Calculated properties

| compound | symmetry | case | method | remark | highest Γ-point phonon frequency [1/cm] |
|---|---|---|---|---|---|
| rhombohedral ordered AlAs0.25Sb0.75 | R3m | - | r²SCAN | without LO-TO splitting | 359 |
| tetragonal CoAu3 | P4/mmm | - | HSE12s | not the ground state; without LO-TO splitting | 193 |
| monoclinic HgSn2ZnTe4 | C2/m | - | PET-MAD-S 1.6 (machine-learned potential) | without LO-TO splitting | 131 |
| monoclinic SbNS | P21/c | - | rVV10 | without LO-TO splitting | 2298 |
| KB2NbO6 | R-3 | - | r2SCAN+D3(BJ)-ATM | without LO-TO splitting | 1229 |
| orthorhombic Cu2CdSiSe4 | Pmn21 | uniaxial [010] strain of +3% | HSE06 | without LO-TO splitting | 424 |
| beta-sodium azide | - | - | SevenNet-0 (machine-learned potential) | without LO-TO splitting | 2154 |
| rhombohedral MgSn3S2Se2 | R3m | - | PBEsol | without LO-TO splitting | 252 |
| tetragonal BaZnGa2Al | I-4m2 | uniaxial [001] strain of +1% | HSE06 | without LO-TO splitting | 248 |
| CdPb5Se6 | C2/m | - | r²SCAN | without LO-TO splitting | 151 |
| orthorhombic Sn2PbSi5 | Cmm2 | - | r²SCAN | without LO-TO splitting | 422 |
| monoclinic Rb4RuO4 | C2/m | - | MACE-MPA-0 (machine-learned potential) | without LO-TO splitting | 599 |
| orthorhombic HfNb2 | Cmmm | with the lattice vectors of TaNb2 | PBEsol | without LO-TO splitting | 219 |
| Mg2Cd2STe3 | Cm | -2.4% biaxial strain in the (001) plane | PBEsol | without LO-TO splitting | 303 |
| rhombohedral Ti2Co3Al | R-3m | - | PBEsol | without LO-TO splitting | 522 |
| Ag2LaCu | F-43m | - | MACE-MPA-0 (machine-learned potential) | without LO-TO splitting | 121 |
| LiScNiSi | F-43m | -1.2% biaxial strain in the (001) plane | Hartree-Fock | without LO-TO splitting | 442 |
| rhombohedral RhAlF6 | R-3 | - | PET-OMat-S (machine-learned potential) | without LO-TO splitting | 628 |
| InSbSeTe2 | C2/m | +3% uniaxial strain along [010], other dimensions held | rVV10 | without LO-TO splitting | 161 |
| orthorhombic Sr2Bi2Se7 | Imma | - | PBEsol | without LO-TO splitting | 188 |
| rhombohedral WRu3Ge4 | R3 | - | r²SCAN | without LO-TO splitting | 294 |
| tetragonal ZrGaAl2 | I4/mmm | - | r²SCAN | without LO-TO splitting | 305 |
| Na3Ag3Sb2 | R-3m | - | PBEsol | without LO-TO splitting | 224 |
| SnPS3 | R-3 | -3% uniaxial strain along [11-20] | LDA | doubtful: the cells may differ in a second way, such as a distortion that only some of them made, so their differences needn't come from the stated change; without LO-TO splitting | 570 |